Computed values

compound, case, theory, remark, result
surface step HCOOH* → HCO* + OH* on Rh (111) precovered by 1.9 (EtCp) per nm², surface cell area 1.57 nm², harmonic transition-state theory on r²SCAN+rVV10//rev-vdW-DF2, the same calculation in rev-vdW-DF2 missed its lab check on clean surfaces' barriers; any barrier to entering the layer is left out; the slab's lower magnetic state isn't used, "log10(reaction probability per collision from the gas) at 300 °C, site blocking by the layer ignored -0.4"
dissociation of SiFI₃* into SiI₃* and F* on Si-terminated hexagonal MoSi₂(101̄1), -, harmonic transition-state theory on RPBE//rev-vdW-DF2, -, log10 of the reaction probability per incident gas molecule at 300 °C -17.5